Simulation summary

At the rev-vdW-DF2 level, the reaction Ru(CH2CHCHCH2)(PhEt)* → Ru(CH2CHCHCH2)* + PhEt* on Ru(10-11) (PhEt: ethylbenzene) shows an abs(ν_imag) at the TS, rigid slab of 65 cm^-1, a net atomic Bader charges summed over the adsorbate in the transition state of -0.88 e and a ZPE correction to the forward barrier of -0.04 eV.